DFT results

| Crystal | Space group | System | Functional | Computed min. direct gap [eV] | experiment |
|---|---|---|---|---|---|
| ordered In<sub>0.5</sub>Al<sub>0.5</sub>N | P3m1, #156 | at 4.5 GPa | DFT-PBEsol | 1.003 | In0.5Al0.5N (alloy, wurtzite, P63mc): optical gap 2.56 eV (film, sputtered on sapphire, degenerate n-type 10^20-10^21 cm-3, Burstein-Moss shifted) |